DFT results

We ran RPBE on Ru substituting for Rh at the coincidence interface of RhAl(110) with O-terminated α-quartz SiO2(0001) (one solute atom per 1.25 nm², matched at 10:6 surface cells, rotated by 0°, SiO2 strained by 0.9% and -1.1%) (remark: not checked against measurements; an idealized interface, with no sites tried inside the SiO2; the partner has distorted) and found that its minimum segregation energy over all sites, relative to a substitutional site in bulk RhAl (negative if bound) is 0.47 eV.
We ran r2SCAN on substitutional Ag on the Rh site at the Σ3 (112)[1-10] symmetric tilt grain boundary of CsCl-type RhAl (1 solute atom per 0.87 nm²) (remark: not checked against measurements) and found that its minimum segregation energy over all sites, relative to a substitutional site in bulk RhAl (negative if bound) is -1.00 eV.